Computed values

With GLLB-SC, we obtain for Cu1 P2 Sb1 Se6 [No. 163] (remark: doubtful) a hole effective mass m$_{h}$* harmonically averaged over directions of 0.994 m_e.
With DFT-LDA, we obtain for cobalt monoboride [No. 62] (uniaxial ε_[100] = -3.6%, ε$_{⊥}$ = 0) (remark: doubtful) a DOS near E$_{F}$ (about ±0.2 eV) of 0.106 states/eV per atom.
Calculations on Ge1 Pt2 Si1 [No. 26] with DFT (PBE) (remark: doubtful: it includes the strain energy of another functional's geometry) yield a formation energy per atom of -0.53 eV atom⁻¹.
With CHGNet 0.3.0 (machine-learned potential), we obtain for WO3 [Pm-3m] (+2% biaxial strain in the (110) plane, other dimensions held) an elastic strain energy of 18.18 meV/atom and a mean in-plane stress (negative in compression) of 9.895 GPa.
With PW91, we obtain for Al1 In1 P1 Sb1 [No. 156] (biaxially strained by -1% in the (10-10) plane) a V/N of 28.1 A^3/atom.
Calculations on a 2D form of Mo1 S1 Se1 (in-plane ε$_{xx}$ = ε$_{yy}$ = +1%) with DFT (PBEsol) yield a ⟨d$_{NN}$⟩ of 2.442 Å, a thickness between the outermost atoms of 3.202 Å, a shortest Se nearest-neighbour distance of 2.518 Å and a maximum first-shell Se–neighbour separation r$_{max}$ of 2.518 Å.
Calculations on Ba2 Cd1 Ge1 O5 [No. 25] (pressurized to 12 GPa) with LAK yield a calculated VBM–CBM gap of 0.00 eV.
With DFT (PBEsol), we obtain for a 2D form of Mo1 Se4 W1 a lowest optical phonon frequency at Γ (imaginary shown as negative) of 103.2 1/cm.
Calculations on Cu2Co3Ni3 [P4mm] with SevenNet-0 (machine-learned potential) (remark: without LO-TO splitting) yield a highest Γ-point phonon frequency of 260 1/cm.
With DFT (PBEsol), we obtain for Ni1 Pd1 Si2 [No. 25] (-2.25% [001] uniaxial strain) a maximum first-shell Pd–neighbour separation r$_{max}$ of 2.812 Å and a mean ε$_{trans}$ of 0.810 %.
Calculations on half-Heusler HoAuSn with DFT (PBEsol) yield a net magnetic moment μ of 1.23 μ_B/atom.
With DFT (PBE), we obtain for Co3 Fe1 Mn2 Ni6 [No. 25] (biaxially strained by +0.8% in the (001) plane) an a-axis lattice constant of 3.575 Å, a unit cell dimension b of 3.578 Å, a lattice parameter c of 10.62 Å, a ρ$_{calc}$ of 8.497 g cm⁻³, a ⟨d$_{NN}$⟩ of 2.499 Å and a shortest Mn nearest-neighbour distance of 2.491 Å.
Calculations on Ge1 O12 Si1 Sn2 Zn4 [No. 146] with rigid-ion Morse (force field) yield a V/N of 10.0 A^3/atom.
Calculations on Cu1 Ge1 In2 O6 [No. 187] with DFT (PBE) yield a largest on-site spin moment of 0.634 Bohr magnetons.
Calculations on Hf1 Si4 Ta2 V1 [No. 25] with PET-MAD-S 1.6 (machine-learned potential) (remark: doubtful: it relaxed to a cell whose proportions differ from the given one's by over 8%) yield a lowest optical phonon frequency at Γ (imaginary shown as negative) of -58.85 1/cm.
Calculations on Al3 Tl3 Zr2 [No. 115] with r2SCAN meta-GGA yield a DOS near E$_{F}$ (about ±0.2 eV) of 0.475 states/eV per atom.